DFT results

HSE06 hybrid DFT gives a S_O center in monoclinic zirconium(IV) oxide (charge -1, spin 1/2, on the O site with 3 Zr at a mean 2.09 Å, about C1 symmetry, nucleus: Zr with 6 O at 2.15 to 2.29 Å and 1 S at 2.42 Å, with the most spin) (remark: hardly checked against measurements for such a metal; much of the isotropic part may be the PAW potential's error; the isotropic part is numerically unsure by about 3 MHz; the orbital term is left out, and may be large; the isotropic part lacks core polarization) an isotropic ⁹¹Zr hyperfine coupling a of 58.0 MHz.